DFT results

Pd2LuSi [#62] was studied in GGA-PBE, where its shear modulus G equals 53.6 GPa and its E-modulus equals 142 GPa.
Al2LuEuO6 [#26] was studied in r²SCAN, where its shear modulus G equals 125 GPa and its E-modulus equals 312 GPa.
Within r²SCAN, SnMgK2O4 [#82] is found to have a shear modulus G of 21 GPa and an E-modulus of 55 GPa.
ScRuB4 [Cmmm] was studied in GGA-PBE, where its shear modulus G equals 173 GPa and its E-modulus equals 417 GPa.
Within r²SCAN, Pt3MgB [#189] is found to have a shear modulus G of 38.4 GPa and an E-modulus of 108 GPa.
Within r²SCAN, Ru2YB2 [#70] is found to have a shear modulus G of 59 GPa and an E-modulus of 161 GPa.
MnMg3Se4 [#115] was studied in r2SCAN+rVV10, where its shear modulus G equals 16 GPa and its E-modulus equals 45 GPa.
Within r2SCAN+rVV10, RbS [Cmce] is found to have a shear modulus G of 6 GPa and an E-modulus of 15 GPa.